{"formula": "prereaction complex for gas-phase formation of Ta(CH3O)Br4 and HBr from TaBr5 and CH3OH by protonolysis", "case": "2S+1 = 1", "xc": "ωB97X-D3(BJ)", "distance between the Ta and Br atoms whose bond is broken in the reaction [Å]": 2.50, "Mayer bond order for the tantalum–bromine bond that undergoes cleavage in the reaction": 1.03, "distance between the H and O atoms whose bond is broken in the reaction [Å]": 0.97, "Mayer bond order for the hydrogen–oxygen bond that undergoes cleavage in the reaction": 0.92, "distance between the Ta and O atoms that become bonded in the reaction [Å]": 2.27, "Ta-O Mayer bond order (bond formed by the reaction)": 0.38}
{"formula": "insertion TaBr5(g) + SiF2(g) → Ta(SiBrF2)Br4(g)", "xc": "ωB97X-D3(BJ)", "r(Ta–Br) of the reacting bond in the first reactant [Å]": 2.46, "MBO(Ta–Br) for the reacting bond in the first reactant": 1.15, "Hirshfeld partial charge on the Ta atom of the first reactant [e]": 0.48}